Compound  Symmetry  Method  Result
Na2In2SnSe6  C2/m  r²SCAN + spin-orbit coupling  SOC-corrected r2SCAN band gap 1.17 eV
orthorhombic HfZr2CoRh2Al3  Amm2  DFT (r2SCAN)  formation enthalpy -0.77 eV/atom
tetragonal VCo15Ni4  P4/mmm  DFT (r2SCAN)  mean Bader atomic volume of vanadium 9.3 Å^3; mean Bader atomic volume of cobalt 10.8 Å^3; mean Bader atomic volume of nickel 10.9 Å^3
YAlO3  Pnma  hybrid DFT (HSE06)  theoretical E_g^dir 7.36 eV; theoretical fundamental gap including spin–orbit effects 7.34 eV
Y11Mn12C18  I-43m  DFT (r2SCAN)  Fermi-level density of states 0.22 per eV per atom
tetragonal Ru4Rh5  I4/mmm  DFT (r2SCAN)  interband ε_2 at 3 eV 20; interband ε_2 at 5 eV 4.1
CdSnAsP  I212121  r²SCAN+rVV10  c-axis electron effective mass 0.042 m_0; electron effective mass m_e* along the a direction 0.046 m_0; effective mass of electrons along the crystallographic b axis 0.052 m_0
rhombohedral K4PaNp3O12  R-3  r²SCAN+U  nearest-neighbour Np–O distance 2.01 Å; nearest-neighbour Pa–O distance 2.17 Å; nearest-neighbour K–O distance 2.94 Å